formula	symmetry	system	functional	result
Zr2VS4Te2	Cm	-	r2SCAN+D3(BJ)	density of states within about 0.4 eV of the Fermi level 0.357 states/eV per atom; spin polarisation near the Fermi level 60.25 %; largest spin moment on one atom 1.511 μB
trigonal ordered Cd0.5Hg0.5Te	P3121	lithium atom occupying a mercury lattice site, 1-in-9 replacement	r2SCAN meta-GGA	substitution energy -0.67 eV